formula	system	theory	remark	result
reaction HI* → H* + I* on Rh(111) precovered with 1.9 (MeCp) per nm²	surface cell area 1.57 nm²	r2SCAN+rVV10//rev-vdW-DF2	the same calculation in rev-vdW-DF2 missed its lab check on clean surfaces' barriers; the saddle is mainly another motion than the bond's breaking; the slab's lower magnetic state isn't used	reverse Ea relative to isolated adsorbed products 2.29 eV
decomposition of adsorbed SiH2Cl2 to adsorbed SiHCl2 and adsorbed H on silicon-terminated C54 TiSi2(111) with 5.9 preadsorbed iodine atoms per square nanometer	surface cell area 1.36 nm²	rev-vdW-DF2	this method missed its lab check on clean surfaces' barriers; the surface itself rearranges; an adsorbed state may be short-lived; the layer has a lower arrangement that the search missed; counts from the reactant's rearranged layer; the top may be too high, as its layer is in a higher form than the reactant's	reverse Ea relative to isolated adsorbed products 1.03 eV
elementary step SiH2Cl2(ads) → SiH2Cl(ads) + Cl(ads) on CsCl-structured RuSi(110) terminated by both Ru and Si, at CO precoverage of 6.2 nm⁻²	surface cell area 0.97 nm²	r2SCAN+rVV10//rev-vdW-DF2	the same calculation in rev-vdW-DF2 missed its lab check on clean surfaces' barriers; the surface itself rearranges	reverse Ea relative to isolated adsorbed products 0.97 eV
CH3CH2I(ad) → CH3CHI(ad) + H(ad) on Cp/Ir(111) (Cp precoverage 1.9 × 10¹⁴ cm⁻²)	surface cell area 1.61 nm²	RPBE//rev-vdW-DF2	the layer has a lower arrangement that the search missed; further bonds break past the saddle	reverse Ea relative to isolated adsorbed products 0.91 eV
splitting of H2* into 2 H* on Al-terminated RuAl(100) with I precoverage of 5.6 per nm²	surface cell area 1.07 nm²	RPBE//rev-vdW-DF2	-	reverse Ea relative to isolated adsorbed products 1.22 eV; transition-state level on the energy profile, with the gas-phase reactant as zero 1.13 eV; TS energy shift, covered minus clean surface, gas-referenced 0.15 eV
the reaction SiH2Cl2* → SiH2Cl* + Cl* on Ni/Si-terminated NiSi(111) precovered with 0.6 iPr-dad per nm²	1.54 nm² cell, iPr-dad: 1,4-diisopropyl-1,4-diazabutadiene	RPBE//rev-vdW-DF2	the path may rise further; only an estimate, as no saddle converged	reverse Ea relative to isolated adsorbed products 1.59 eV; transition-state level on the energy profile, with the gas-phase reactant as zero 0.52 eV
splitting of Ir(C2H4)* into Ir* and C2H4* on Al/Ir-terminated IrAl(110) precovered by 5.9 AlCl per square nanometre	surface cell area 1.02 nm²	optB88-vdW//rev-vdW-DF2	the same calculation in rev-vdW-DF2 missed its lab check on clean surfaces' barriers; an adsorbed state may be short-lived; the layer rearranges into a higher form than its reference, and a lower one may exist; only an estimate, as no saddle converged	reverse Ea relative to isolated adsorbed products 1.46 eV
SiH3CH3* dissociation to SiH2CH3* + H* on the (112) face of Si-terminated tetragonal MoSi2 carrying 1.8 C6H6 per nm²	surface cell area 1.65 nm²	optB88-vdW//rev-vdW-DF2	the same calculation in rev-vdW-DF2 missed its lab check on clean surfaces' barriers; an adsorbed state may be short-lived	reverse Ea relative to isolated adsorbed products 1.26 eV
surface step AlH(CH3)2* → AlH(CH3)* + CH3* on Al-terminated θ-CuAl2(001) with a preadsorbed dmap coverage of 2.2 nm⁻²	1.83 nm² cell, dmap: 1-dimethylamino-2-propoxide	r2SCAN+rVV10//rev-vdW-DF2	the same calculation in rev-vdW-DF2 missed its lab check on clean surfaces' barriers; the surface itself rearranges; the layer rearranges into a higher form than its reference, and a lower one may exist	reverse Ea relative to isolated adsorbed products 1.07 eV; transition-state level on the energy profile, with the gas-phase reactant as zero -0.71 eV
*HCOOH → *CHOH + *O on CO*-precovered Mo(321), 9.0 CO* nm⁻²	surface cell area 1.11 nm²	r2SCAN+rVV10//rev-vdW-DF2	the same calculation in rev-vdW-DF2 missed its lab check on clean surfaces' barriers; the layer rearranges into a higher form than its reference, and a lower one may exist; the layer has a lower arrangement that the search missed; the barrier may be too high, as the path starts above the reactants' lowest state; the search may have missed a lower arrangement of the layer	reverse Ea relative to isolated adsorbed products 1.54 eV
Si3H8(a) → SiH3SiHSiH3(a) + H(a) on Si-terminated t-WSi2(112) predosed to a coverage of 12.9 O atoms/nm²	surface cell area 1.24 nm²	RPBE//rev-vdW-DF2	the surface itself rearranges; may include a further rebuilding of the surface	reverse Ea relative to isolated adsorbed products 1.71 eV; transition-state level on the energy profile, with the gas-phase reactant as zero 1.86 eV
SiH2Cl2* → SiH2Cl* + Cl* on Co-precovered, Si-terminated CoSi2(111) (5.4 Co/nm²)	surface cell area 1.12 nm²	optB88-vdW//rev-vdW-DF2	the same calculation in rev-vdW-DF2 missed its lab check on clean surfaces' barriers; the barrier may be far too high, as the path may not begin at the reactant's lowest pose; the program warned about an electronic state	reverse Ea relative to isolated adsorbed products 1.96 eV; transition-state level on the energy profile, with the gas-phase reactant as zero -0.57 eV
reaction Si2H6* → 2 SiH3* on Si-terminated IrSi(011) (axes b < a < c) precovered with 5.1 F per nm²	surface cell area 1.57 nm²	r2SCAN+rVV10//rev-vdW-DF2	the same calculation in rev-vdW-DF2 missed its lab check on clean surfaces' barriers; only an estimate, as no saddle converged; further bonds break past the saddle	reverse Ea relative to isolated adsorbed products 3.58 eV
elementary step Si2H6* → 2 SiH3* on a NbSi2(10-12) slab with Si termination and 3.9 N(CH3)2/nm² precoverage	surface cell area 1.53 nm²	RPBE//rev-vdW-DF2	the layer rearranges into a higher form than its reference, and a lower one may exist; an earlier saddle may be higher	reverse Ea relative to isolated adsorbed products 0.72 eV; transition-state level on the energy profile, with the gas-phase reactant as zero 1.47 eV
SiH2I2* dissociation to SiHI2* and H* on the Co/Si-terminated CoSi(100) surface at a preadsorbed CO coverage of 3.4 nm⁻²	surface cell area 1.17 nm²	RPBE//rev-vdW-DF2	-	reverse Ea relative to isolated adsorbed products 0.25 eV; transition-state level on the energy profile, with the gas-phase reactant as zero -0.87 eV
reaction Al(CH3)3* → Al(CH3)2* + CH3* on Al/Ni-terminated NiAl(110) precovered with 2.4 dmap per nm²	1.64 nm² cell, dmap: 1-dimethylamino-2-propoxide	optB88-vdW//rev-vdW-DF2	the same calculation in rev-vdW-DF2 missed its lab check on clean surfaces' barriers; the layer rearranges into a higher form than its reference, and a lower one may exist; the layer rearranges into a lower form than its reference; the layer has a lower arrangement that the search missed; the saddle has no imaginary mode on a rigid slab	reverse Ea relative to isolated adsorbed products 0.46 eV